{"compound": "gas-phase protolysis Ti(N(CH3)2)4 + CH3CH(CH3)OH → Ti(CH3CH(CH3)O)(N(CH3)2)3 + HN(CH3)2", "method": "transition-state theory with Eckart tunneling on r²SCAN-D4//ωB97X-D3(BJ)", "remark": "the same calculation in ωB97M-V missed its lab check on rates; overstated, as the saddle lies below the reactants", "log₁₀[k∞(100 °C)/(cm³ molec⁻¹ s⁻¹)]": -14.6, "log₁₀[k∞(200 °C)/(cm³ molec⁻¹ s⁻¹)]": -15.0, "log₁₀[k∞(300 °C)/(cm³ molec⁻¹ s⁻¹)]": -15.2, "log₁₀[k∞(400 °C)/(cm³ molec⁻¹ s⁻¹)]": -15.3}
{"compound": "gas-phase abstraction Ru(C6H6)(chd) + Br → Ru(cyclo[CH2CHCHCHCHCH])(C6H6) + HBr", "system": "chd: 1,3-cyclohexadiene", "method": "transition-state theory with Eckart tunneling on ωB97M-V//ωB97X-D3(BJ)", "remark": "not checked against measurements; overstated, as the saddle lies below the reactants; the pair may be trapped as a complex", "log₁₀[k∞(100 °C)/(cm³ molec⁻¹ s⁻¹)]": -10.5, "log₁₀[k∞(200 °C)/(cm³ molec⁻¹ s⁻¹)]": -11.0, "log₁₀[k∞(300 °C)/(cm³ molec⁻¹ s⁻¹)]": -11.2, "log₁₀[k∞(400 °C)/(cm³ molec⁻¹ s⁻¹)]": -11.4}